DFT results

amorphous SiO<sub>2</sub> surface carrying 4.1 × 10¹⁴ OH/cm², band of the rock of CH3 bonded to Si (the highest in wavenumber of 3 such; 2 modes per cell) at the reacting site after the step O-H* + O-SiMe2(NMe2)* → (O)2SiMe2* + HNMe2 (earlier: SiMe2(NMe2)2 binds at O-H and loses NMe2 as HNMe2), 1.5 nm² supercell
functional: DFT (PBEsol)
remark: not checked against measurements; one small patch, and a learned potential made the glass; the product may have lower forms; rough, from few k-points
I<sub>IR</sub> per cell (in-plane, x + y): 240 km/mol

the reaction RuHF4* + H* → RuF4* + H2* on Ru(0001)
functional: harmonic transition-state theory on rev-vdW-DF2
remark: this method missed its lab check on barriers; a much lower path may exist; DFT didn't follow the whole path
lg(k<sub>f</sub>/s⁻¹) at 200 °C, site-normalised, unit coverages: -0.2
lg(k<sub>f</sub>/s⁻¹) at 300 °C, site-normalised, unit coverages: 2.2
lg(k<sub>f</sub>/s⁻¹) at 400 °C, site-normalised, unit coverages: 3.8
log10 of the reverse rate constant in s⁻¹ at 300 °C, per site at unit coverages: 4.2

the reaction SiN(CH3)2* → N(CH3)2* + Si* on Si-terminated TiSi(210) (axes b < c < a)
functional: optB88-vdW//rev-vdW-DF2
remark: the same calculation in rev-vdW-DF2 missed its lab check
energy barrier for the surface reaction from the adsorbed initial state: 0.84 eV

MoSi<sub>2</sub>(10-11) surface reaction SiF<sub>2</sub>I* → SiF<sub>2</sub>* + I* (hexagonal crystal structure, Si-terminated slab)
functional: RPBE//rev-vdW-DF2
remark: not checked against measurements; the surface itself rearranges
ΔE<sub>r</sub> (each adsorbed species calculated separately): -0.55 eV